Computed values

Crystal	Space group	Case	Method	Remark	Result
Al2GaP2Sb	Cm	-	hybrid DFT (HSE06)	doubtful	mean electron mass 0.34 m_e
Co4NiCu3	R-3m	Fe substituting for Co (next to 6 Co and 6 Cu), 1 in 16	PBEsol+DMFT	-	largest lasting moment of a d shell in the paramagnet 2.356 μB; largest instantaneous moment of a d shell 2.635 μB
Co2Ti3	P4/mmm	(110) surface plane, film thickness 8.3 Å	DFT-PBEsol	-	work function 4.05 eV
MnRu4V5	P4/mmm	-	DFT-PBEsol	-	volume 12.8 Å³/atom
WMoGe2Si2	P4/mmm	-	r2SCAN+SOC	doubtful: it includes the strain energy of another functional's geometry	energy of formation -0.16 eV/atom
Hf2SSe3	-	sheet	hybrid DFT (HSE06)	-	electron affinity 4.84 eV
Al8Cu2IrRu	P422	Ag substituting for Cu (AgCu) (next to 8 Al and 2 Ru), 1 in every 8 substituted	DFT-PBEsol	-	density of states within about 0.4 eV of the Fermi level 0.451 states/eV per atom
BaYPd2Ga2	P-3m1	(11-20) surface, 4.5 Å film	DFT-PBEsol	-	density of states within about 0.2 eV of the Fermi level 0.912 states/eV per atom
YSc2InN4	C2/m	Lu substituting for Sc (site 2 of 3), 1 in 12	DFT-PBEsol	-	calculated widest gap near the Fermi level 0.683 eV; calculated gap between filled and empty levels 0.683 eV
SiU3	I4/mcm	-	r2SCAN+SOC	-	density of states within about 0.2 eV of the Fermi level 1.951 states/eV per atom
BiRuSb	P21/c	(010) surface plane, film thickness 10.2 Å	DFT-PBEsol	doubtful	work function 4.45 eV
Al8BaCa3	Cm	In substituting for Al (InAl) (site 2 of 4), 1 in every 24 substituted	r2SCAN+SOC	-	density of states within about 0.4 eV of the Fermi level 0.475 states/eV per atom